Calculated properties

According to r²SCAN+rVV10, atomic N adsorbed on a free sheet of graphene (coverage 0.77 per nm²) (remark: not checked against measurements) has a binding energy to the surface (negative if bound) of -0.41 eV and an adsorption energy referenced to half a gas-phase N2 molecule of 4.38 eV.

According to ωB97M-V//r²SCAN+rVV10, Cl2 adsorbed on fluorinated monoclinic HfO2(-111), with 18.3 F per nm² (coverage 0.76 per nm², intact) (remark: not checked against measurements; the surface is metastable, as it has a lower form) has a binding energy to the surface (negative if bound) of -0.37 eV.

According to optB88-vdW//rev-vdW-DF2, O-precovered Ir(211) (3.7 O per nm²) with adsorbed CO (periodic surface cell of 1.09 square nanometres) (remark: the same calculation in rev-vdW-DF2 missed its lab check on clean surfaces) has a ΔE_ads (negative for stable adsorption) of -2.02 eV and an adsorption energy difference from the bare surface (positive if weaker) of 0.37 eV.

According to RPBE//rev-vdW-DF2, Si2H6 on the (321) surface of molybdenum (remark: the same calculation in rev-vdW-DF2 missed its lab check; some starts fell apart, so it may be short-lived) has a ΔE_ads (negative for stable adsorption) of -1.87 eV and a formation energy w.r.t. SiH4(g) + H2(g) of -1.75 eV.

According to r²SCAN+rVV10//rev-vdW-DF2, Al(Me-amd)Cl2 adsorbed on Al-terminated θ-CuAl2(001) (Me-amd: N,N'-dimethylacetamidinate) (remark: the same calculation in rev-vdW-DF2 missed its lab check) has a ΔE_ads (negative for stable adsorption) of -2.00 eV and a formation energy E_f with respect to solid aluminum and gaseous CH4, NH3, HCl and H2 of -0.61 eV.

At the r²SCAN+rVV10 level, PH3 adsorbed on TiN(111) whose next N layer is made up entirely of O, with one H per three O, attached to O (molecular adsorption, coverage 1.08 nm⁻²) (remark: not checked against measurements; an idealized termination) shows a binding energy to the surface (negative if bound) of -0.36 eV.

According to optB88-vdW//rev-vdW-DF2, CH3CH2CH3(ads) on the mixed Si–Ti termination of C54-TiSi2(131) (unit cell edges a < b < c) (remark: the same calculation in rev-vdW-DF2 missed its lab check) has a ΔE_ads (negative for stable adsorption) of -0.73 eV and a formation energy w.r.t. CH4(g) + H2(g) of 0.61 eV.

According to ωB97M-V//r²SCAN+rVV10, C2H4 at the CH3-terminated Si(111) surface, one CH3 per topmost Si (molecular adsorption, coverage 0.87 nm⁻²) (remark: not checked against measurements; at best metastable, as a reacted form is lower in r2SCAN+rVV10) has a binding energy to the surface (negative if bound) of -0.17 eV.

At the RPBE-D3//r²SCAN+rVV10 level, ZrCl4/wz-ZnO(10-10) (clean) (molecular adsorption, coverage 0.75 nm⁻²) (remark: not checked against measurements) shows a binding energy to the surface (negative if bound) of -3.49 eV.

At the ωB97M-V//r²SCAN+rVV10 level, atomic O adsorbed on GaN(0001), with three F for every four top Ga atoms (at an adsorbate coverage of 0.95 per square nanometre) (remark: not checked against measurements; the slab has an unscreened polarization field; a bond of the surface opens) shows a binding energy to the surface (negative if bound) of -2.79 eV and an adsorption energy referenced to half a gas-phase O2 molecule of -0.12 eV.

According to r²SCAN+rVV10, NMe3 adsorbed on amorphous Si3N4 with 4.3 NH2 and 4.3 NH per nm² (molecular adsorption, coverage 0.86 nm⁻²) (remark: not checked against measurements; one small patch, and a learned potential made the glass; the surface is metastable, as it has a lower form) has a binding energy to the surface (negative if bound) of -0.56 eV.

According to HSE06-D3//r²SCAN+rVV10, SiH4 adsorbed on amorphous InGaZnO4 with 6.9 OH per nm² (coverage 0.86 per nm², intact) (remark: not checked against measurements; one small patch, and a learned potential made the glass; the surface is metastable, as it has a lower form) has a binding energy to the surface (negative if bound) of -0.42 eV.

According to RPA@PBEsol//r²SCAN+rVV10, pyridine adsorbed on α-cristobalite SiO2(101) with 4.9 single silanols per nm² (molecular adsorption, coverage 0.61 nm⁻²) (remark: the same calculation in CCSD(T)-corrected RPA+rSE missed its lab check) has a binding energy to the surface (negative if bound) of -0.72 eV.

At the RPA@PBEsol//r²SCAN+rVV10 level, InMe3 adsorbed on bare monoclinic ZrO2(-111) (molecular adsorption, coverage 0.75 nm⁻²) (remark: not checked against measurements) shows a binding energy to the surface (negative if bound) of -1.24 eV.

At the vdW-DF2 level, WF6 adsorbed at the bare (001) face of β-Mo2N (molecular adsorption, coverage 0.69 nm⁻²) (remark: the same calculation in r2SCAN+rVV10 missed its lab check; the surface is metastable, as it has a lower form) shows a binding energy to the surface (negative if bound) of -2.41 eV.

At the HSE06-D3//r²SCAN+rVV10 level, Mo(NtBu)2(NMe2)2 adsorbed on hydroxylated α-Al2O3(0001), with 15.3 bridging OH per nm² (molecular adsorption, coverage 0.73 nm⁻²) (remark: not checked against measurements) shows a binding energy to the surface (negative if bound) of -1.21 eV.

At the HSE06-D3//r²SCAN+rVV10 level, AlMe3 adsorbed on AlN(10-10), with one NH2 on each top Al and one H on each top N (molecular adsorption, coverage 1.08 nm⁻²) (remark: not checked against measurements; counts from the monomer, though the vapour can be largely dimers) shows a binding energy to the surface (negative if bound) of -1.53 eV.

At the r²SCAN+rVV10//rev-vdW-DF2 level, RuO4 adsorbed on Ru(0001) precovered with 5.9 NH per nm² (1.02 nm² cell) (remark: the same calculation in rev-vdW-DF2 missed its lab check on clean surfaces; an adsorbed state may be short-lived) shows a ΔE_ads (negative for stable adsorption) of -4.76 eV.

According to optB88-vdW//rev-vdW-DF2, CH3N(CH3)CHCHN(CH3)CH3 on the (0001) surface of cobalt (remark: the same calculation in rev-vdW-DF2 missed its lab check) has a ΔE_ads (negative for stable adsorption) of -1.90 eV and an E_form (ref. CH4(g), NH3(g), H2(g)) of 4.85 eV.

At the optB88-vdW//rev-vdW-DF2 level, O2 on CO-precovered Rh(111) (6.0 CO/nm²) (periodic surface cell of 1.01 square nanometres) (remark: the same calculation in rev-vdW-DF2 missed its lab check on clean surfaces) shows a ΔE_ads (negative for stable adsorption) of -1.56 eV.

According to ωB97M-V//r²SCAN+rVV10, atomic F adsorbed on hydroxylated anatase TiO2(001), with 4.7 terminal OH per nm² (at an adsorbate coverage of 0.78 per square nanometre) (remark: not checked against measurements; the real surface's reconstruction is left out) has a binding energy to the surface (negative if bound) of -1.74 eV and an adsorption energy referenced to half a gas-phase F2 molecule of -0.92 eV.

At the ωB97M-V//r²SCAN+rVV10 level, Ru(EtCp)2 adsorbed on Ge(100)-(2×1), with one H on each dimer atom (coverage 0.78 per nm², intact) (remark: not checked against measurements) shows a binding energy to the surface (negative if bound) of -0.78 eV.

At the RPBE level, N2H4 on a (2×1)-O overlayer at threefold hollows on W(110), θ_O = 1/2 ML (molecular adsorption, coverage 0.88 nm⁻²) (remark: not checked against measurements) shows a binding energy to the surface (negative if bound) of -0.61 eV.

According to optB88-vdW//rev-vdW-DF2, CH3NCH2 adsorbed on Si-terminated tetragonal WSi2(112) (remark: the same calculation in rev-vdW-DF2 missed its lab check; the surface itself rearranges) has a ΔE_ads (negative for stable adsorption) of -1.79 eV and an E_form (ref. CH4(g), NH3(g), H2(g)) of 1.26 eV.